- the reaction SiH2Cl* → SiHCl* + H* on Si-terminated IrSi(011) (axes b < a < c): optB88-vdW//rev-vdW-DF2 (remark: the same calculation in rev-vdW-DF2 missed its lab check) energy barrier for the surface reaction from the adsorbed initial state 0.24 eV
- amorphous InGaZnO4, Zn atom (bonded to 3 O; to 4 O without the defect; 2.58 Å from the defect) at an O vacancy holding one H (charge +1; as H on metal; the missing O was bonded to 2 In, 1 Ga and 1 Zn; nearest metals Ga at 1.7 Å, In at 2.4 Å, Zn at 2.6 Å, In at 2.8 Å and Zn at 3.2 Å): LAK on r²SCAN geometries (remark: such values missed their lab check; a learned potential made the glass) ⁶⁷Zn quadrupolar coupling constant C_Q 50.2 MHz
- Ga2O3 with an amorphous structure, O atom (neighbours Ga at 1.86 Å (which has 5 O), Ga at 1.89 Å (4 O), Ga at 1.91 Å (5 O); 2.31 Å from the defect) at an O vacancy (charge +2; the missing O was bonded to 4 Ga; nearest metals Ga at 1.9 Å, Ga at 2.1 Å, Ga at 2.4 Å, Ga at 2.6 Å and Ga at 3.1 Å): LAK on r²SCAN geometries (remark: such values missed their lab check; a learned potential made the glass) ¹⁷O NMR quadrupolar coupling parameter C_Q 5.14 MHz, quadrupole asymmetry parameter η 0.08
- pseudomorphic Pd on bare TiN(111), ending in Ti: r²SCAN+rVV10 (remark: this method missed its lab check on wetting; the slab's magnetism may be an artefact; this method wrongly makes the bulk metal magnetic) differential formation energy per atom of monolayer 1, unstrained bulk metal reference (wetting if negative) -1.09 eV, per-atom energy of added monolayer 2 with the unstrained bulk metal as zero 0.36 eV, per-atom energy of added monolayer 3 with the unstrained bulk metal as zero 0.22 eV, γ(1 ML/substrate) − γ(bare substrate), with μ_metal = E_bulk -2.25 J m⁻²
- calcium-doped HfO2 in the polar Pca2_1 phase, Ca on 3.12% of cation sites with compensating V_O on 1.56% of O sites, ε = -2% (biaxial), (111) film, Hf31CaO63 SQS supercell, uniform P reversal, spacer and polar layers trading places: r²SCAN+rVV10 volume per cation site at the transition state 33.16 Å^3, computed bandgap energy (at the transition state) 4.4 eV
- Cu60Zr40, amorphous phase, spin-restricted: PBEsol on rescaled r²SCAN cells (remark: not checked against measurements; a learned potential made the glass) ρm 7.85 g cm⁻³
- clean Si0.75Ge0.25(001)-(2×1) strained to Si (−1.0%), reaction Ge (adatom) + Si (top layer) → Ge (top layer) + Si (adatom) (an adatom's exchange into the top layer), surface cell area 2.36 nm²: RPBE//r²SCAN+rVV10 (remark: not checked against measurements; one random arrangement of the alloy) reaction energy ΔE 0.32 eV
- amorphous In-Ga-Zn-O (In:Ga:Zn = 2:2:1), In atom (bonded to 6 O; 2.63 Å from the defect) at interstitial H (charge -1; as a hydroxyl; nearest metals In at 2.6 Å, In at 2.8 Å, In at 2.9 Å, Ga at 3.0 Å and In at 3.1 Å): LAK on r²SCAN geometries (remark: such values missed their lab check, which had only other elements; a learned potential made the glass; the structure isn't a minimum in HSE06; metals trap two of the electrons, and in HSE06 such forms are almost never as stable as charge +1; includes a lasting rearrangement of the glass) quadrupole coupling constant C_Q of ¹¹⁵In 225 MHz